DFT results

Fe2CoNi (Cmcm) / EAM (force field) (remark: doubtful: it relaxed to a cell whose proportions differ from the given one's by over 8%; without LO-TO splitting) / highest-frequency Γ mode without LO–TO splitting 314 cm^-1
Ag2CuSn (Pmn2_1) / SevenNet-0 (machine-learned potential) (remark: without LO-TO splitting) / highest-frequency Γ mode without LO–TO splitting 160 cm^-1
ZrTa4C5 (C2/m) / PET-MAD-S 1.6 (machine-learned potential) (remark: without LO-TO splitting) / highest-frequency Γ mode without LO–TO splitting 636 cm^-1
Fe4Ni (C2/m) / PET-OMat-S (machine-learned potential) (remark: without LO-TO splitting) / highest-frequency Γ mode without LO–TO splitting 292 cm^-1
Al2SeS (P6_3mc) / PET-OMAD-S+D3(BJ) (machine-learned potential) (remark: without LO-TO splitting) / highest-frequency Γ mode without LO–TO splitting 480 cm^-1
PdNiSi2 (P2_1/m) / DFT (PBEsol) (remark: without LO-TO splitting) / highest-frequency Γ mode without LO–TO splitting 395 cm^-1
HfTi2V2N5 (Immm) / PET-MAD-S 1.6 (machine-learned potential) (remark: without LO-TO splitting) / highest-frequency Γ mode without LO–TO splitting 611 cm^-1
CdHgSSe (P3m1) / MACE-MPA-0 (machine-learned potential) (remark: without LO-TO splitting) / highest-frequency Γ mode without LO–TO splitting 223 cm^-1
HfWC (P3m1) / DFT (PBEsol) (remark: without LO-TO splitting) / highest-frequency Γ mode without LO–TO splitting 659 cm^-1
Mg2CdZnO4 (P3m1) / DFT-LDA (remark: without LO-TO splitting) / highest-frequency Γ mode without LO–TO splitting 638 cm^-1
InAlO3 (R3c) / SevenNet-l3i5 (machine-learned potential) (remark: without LO-TO splitting) / highest-frequency Γ mode without LO–TO splitting 669 cm^-1
Zn5SSe3Te (Imm2) / SevenNet-l3i5 (machine-learned potential) (remark: without LO-TO splitting) / highest-frequency Γ mode without LO–TO splitting 270 cm^-1